Calculated properties

| formula | symmetry | method | result |
|---|---|---|---|
| Zr<sub>2</sub>N<sub>2</sub>O | I4/mmm | SevenNet-l3i5 (machine-learned potential) | Voigt–Reuss–Hill shear modulus 31.88 GPa; VRH-averaged elastic modulus E 88.98 GPa; elastic constant C<sub>11</sub> 162.6 GPa; elastic constant C<sub>12</sub> 121.5 GPa; elastic constant C<sub>13</sub> 124.1 GPa; elastic constant C<sub>33</sub> 236.2 GPa |
| InAl<sub>3</sub>BSb<sub>5</sub> | R3m | PET-OMat-S (machine-learned potential) | Voigt–Reuss–Hill shear modulus 25.07 GPa; VRH-averaged elastic modulus E 64.48 GPa; elastic constant C<sub>11</sub> 82.54 GPa; elastic constant C<sub>12</sub> 32.44 GPa; elastic constant C<sub>13</sub> 29.88 GPa; elastic constant C<sub>33</sub> 104.2 GPa |
| NbNiSi | I4/mmm | MACE-MPA-0 (machine-learned potential) | Voigt–Reuss–Hill shear modulus 91.00 GPa; VRH-averaged elastic modulus E 238.3 GPa; elastic constant C<sub>11</sub> 274.9 GPa; elastic constant C<sub>12</sub> 172.5 GPa; elastic constant C<sub>13</sub> 158.1 GPa; elastic constant C<sub>33</sub> 357.4 GPa |
| Cr<sub>2</sub>Ta<sub>2</sub>C<sub>3</sub> | C2/m | SevenNet-l3i5 (machine-learned potential) | Voigt–Reuss–Hill shear modulus 83.25 GPa; VRH-averaged elastic modulus E 223.8 GPa; Poisson's ratio (Voigt–Reuss–Hill average) 0.344; v<sub>L</sub> (polycrystal) 5.676 km/s; polycrystalline shear wave velocity 2.766 km/s; θ<sub>D</sub> from the mean sound velocity 416.7 K |